harmonic transition-state theory on optB88-vdW//rev-vdW-DF2 gives the bond scission of adsorbed CHC(O)O that gives CC(O)O* and H* on iridium (100) (remark: the same calculation in rev-vdW-DF2 missed its lab check on barriers) a decadic logarithm of the forward rate coefficient in s⁻¹ at 200 °C of 2.9, a decadic logarithm of the forward rate coefficient in s⁻¹ at 300 °C of 4.8, a decadic logarithm of the forward rate coefficient in s⁻¹ at 400 °C of 6.1 and a log10 of the reverse rate constant in s⁻¹ at 300 °C, per site at unit coverages of 6.0.